Simulation summary

Crystal; Case; Method; Remark; Bond length d(O-Si) [Å]; O–Sn(ads) bond length [Å]
hydroxylated α-cristobalite SiO₂(101) (single silanols, 4.9 OH/nm²); "surface O atom (bonded to Si, and to Sn of the adsorbate; 0.3 Å below the adsorbate-free surface's top heavy atom) beside the adsorbed product of the step Sn-O-H* + Hf(NMe2)4 → Sn-O-Hf(NMe2)3* + HNMe2 (earlier: SnCl4 binds at O-H and loses Cl as HCl, then H2O replaces the grafted group's Cl with OH, releasing HCl (three times)), at a coverage of 0.61/nm²"; r2SCAN+rVV10; the product may have lower forms; 1.60; 1.97